Computed values

When trigonal Ga2Al4O9 [P-3c1, no. 165] is calculated with DD-r2SCANH with spin-orbit coupling, the energy by which the lowest direct gap exceeds the band gap with the DD-r2SCANH functional is 0.10 eV.

When rhombohedral LuCd2TaO6 [R3, no. 146] is calculated with DD-r2SCANH with spin-orbit coupling, the energy by which the lowest direct gap exceeds the band gap with the DD-r2SCANH functional is 0.17 eV.

When AgInS2 [Pna21] is calculated with DD-r2SCANH with spin-orbit coupling, the energy by which the lowest direct gap exceeds the band gap with the DD-r2SCANH functional is 0.00 eV.

When tetragonal K2MgCl2F2 [I4/mmm, no. 139] is calculated with DD-r2SCANH, the energy by which the lowest direct gap exceeds the band gap with the DD-r2SCANH functional is 0.00 eV.

We ran DD-r2SCANH on monoclinic K2P4S11 [C2, no. 5] and found that its energy by which the lowest direct gap exceeds the band gap with the DD-r2SCANH functional is 0.09 eV.

When triclinic SrHPO4 [P1, no. 1] is calculated with DD-r2SCANH with spin-orbit coupling, the energy by which the lowest direct gap exceeds the band gap with the DD-r2SCANH functional is 0.00 eV.

We ran DD-r2SCANH with spin-orbit coupling on rhombohedral NaNbO3 [R3c, no. 161] and found that its energy by which the lowest direct gap exceeds the band gap with the DD-r2SCANH functional is 0.00 eV.

We ran DD-r2SCANH with spin-orbit coupling on tetragonal BaAgTeF [P4/nmm, no. 129] and found that its energy by which the lowest direct gap exceeds the band gap with the DD-r2SCANH functional is 0.00 eV.

We ran DD-r2SCANH with spin-orbit coupling on LuSeF [P4/nmm] and found that its energy by which the lowest direct gap exceeds the band gap with the DD-r2SCANH functional is 0.00 eV.

When tetragonal K2C2 [I41/acd, no. 142] is calculated with DD-r2SCANH, the energy by which the lowest direct gap exceeds the band gap with the DD-r2SCANH functional is 0.03 eV.

When orthorhombic InOF [Fddd, no. 70] is calculated with DD-r2SCANH with spin-orbit coupling, the energy by which the lowest direct gap exceeds the band gap with the DD-r2SCANH functional is 0.00 eV.

When CsHSO4 [P1] is calculated with DD-r2SCANH with spin-orbit coupling, the energy by which the lowest direct gap exceeds the band gap with the DD-r2SCANH functional is 0.18 eV.